First-principles data

formula & space group & system & method & remark & ΔE$_{sub}$ [eV] \\
\hline
T′-La$_{2}$CuO$_{4}$ & - & Rh at the Cu position, 1 out of 5 & r²SCAN & doubtful: the run may have ended in a false, metastable or unconverged electronic or spin state & 0.51 \\
Ta-Al compound TaAl & I4$_{1}$/amd, tetragonal & Ga at the Al position, 1 out of 18 & rMS-RPBEl & doubtful: it includes the strain energy of another functional's geometry & 0.03 \\
zirconium niobium telluride ZrNbTe$_{4}$ & P-3m1, trigonal & Cr at the Nb position, 1 out of 4 & HSE06 & doubtful: it includes the strain energy of another functional's geometry & 0.01 \\
In3Ga2N5 & I-4m2 & Sc substituting for In (site 2 of 2), 1 in 15 & SevenNet-l3i5+D3(BJ) (machine-learned potential) & - & -3.33 \\
lead cadmium tin sulfide Pb$_{2}$CdSn$_{3}$S$_{6}$ & P-1, triclinic & In at the Cd position, 1 out of 4 & r²SCAN & doubtful: it includes the strain energy of another functional's geometry & 0.49 \\
Nb-Al compound Nb$_{5}$Al & C2/m, monoclinic & Ga at the Al position, 1 out of 4 & PBEsol & - & -0.18 \\
Li6UO6 & R-3m & F substituting for O, 1 in 24 & HSE06 & doubtful: it includes the strain energy of another functional's geometry & -1.18 \\
akimotoite (MgSiO3) & R-3 & Sn substituting for Si, 1 in 14 & WC & doubtful: it includes the strain energy of another functional's geometry & 4.58 \\
cobalt silicide Co$_{3}$Si & P6$_{3}$/mmc, hexagonal & Re at the Si position, 1 out of 6 & OFR2 & doubtful: it includes the strain energy of another functional's geometry & 1.23 \\
B1 AlN & - & Fe at the Al position, 1 out of 16 & PET-OMat-S (machine-learned potential) & - & 3.46 \\
Pd-In compound Pd$_{3}$In & Pm-3m, cubic & Nb at the In position, 1 out of 8 & HSE06 & doubtful & -0.82 \\
Sr2As & I4/mmm & P substituting for As, 1 in 10 & PET-OMat-S (machine-learned potential) & - & 0.23 \\
cesium gallium selenide CsGaSe$_{2}$ & C2/c, monoclinic & Cl at the Se position, 1 out of 16 & r²SCAN & - & 0.32 \\
zirconium titanium nitride Zr$_{5}$Ti$_{3}$N$_{8}$ & Cmm2, orthorhombic & Ta at the Zr position (site 1 of 4), 1 out of 10 & HSE06 & - & 1.39 \\
Pt-Ag compound Pt$_{2}$Ag$_{3}$ & R-3m, rhombohedral & Cd at the Ag position (next to 6 Ag and 6 Pt), 1 out of 21 & MACE-MPA-0 (machine-learned potential) & - & -0.51 \\
enargite-type Cu$_{3}$PSe$_{4}$ & - & Hg at the Cu position (site 1 of 2), 1 out of 12 & r²SCAN+D3(BJ) & doubtful: it includes the strain energy of another functional's geometry & 1.06 \\